When neutral indium on the lanthanum site in tetragonal LaYInGa in P4mm (relative to the pure elements, supercell of 32 atoms) is calculated with MS1 (remark: doubtful: it includes the strain energy of another functional's geometry), the E_f is 0.51 eV.
We ran DFT (r2SCAN) on the (10-10) face of hexagonal SnGe in P63mc (15.0 Å film with H-terminated surfaces) and found that its conduction band minimum below the vacuum level is 4.05 eV.
When a (110)-cut slab of Co3Pt2Al (~8 Å thick ({110} of the parent tetragonal lattice), outermost Al replaced by Mn) is calculated with DFT (PBEsol), the magnetization M is 1.14 μB/atom.
When the (100) face of orthorhombic GaAl2As3 in Pmn21 (d_slab = 4.0 Å) is calculated with optB86b-vdW, the calculated lowest direct band-gap energy E_dir is 2.011 eV.
When orthorhombic Ca2GeO4 (dicalcium germanate) in Fddd is calculated with DFT (PBEsol), the ε_∞ (isotropic average) is 3.369 and the static refractive index n(0) averaged over directions is 1.835.
We ran DFT (LDA) on tetragonal Ru2Ir3Zn in P4/mmm and found that its electronic DOS in a window of about ±0.2 eV centered on the Fermi energy is 0.734 states/eV per atom.
We ran DFT (PBEsol) on the (010) face of orthorhombic HfPt3Pd4 in Immm (d_slab = 4.0 Å) (remark: doubtful) and found that its electronic DOS in a window of about ±0.2 eV centered on the Fermi energy is 1.058 states/eV per atom.
When Sr2Ca2Mg2P2BiSb in Cm is calculated with DFT (r2SCAN), the harmonic average of the effective mass of holes over crystal directions is 0.411 m_0 and the energy of mixing ΔE_mix (reference states: SrCaMgPSb and SrCaMgPBi, both in space group Cmc21) is 0.634 meV atom⁻¹.